An In atom (bonded to 6 O at 2.06 to 2.49 Å) in a-InGaZnO4 at a low density of 5.24 g/cm³ (quenched, defect-free, sample ID 4) was studied in r2SCAN (remark: such values missed their lab check, which had only other elements; a learned potential made the glass), where its C_Q(¹¹⁵In) equals 219 MHz and its EFG asymmetry parameter η equals 0.71.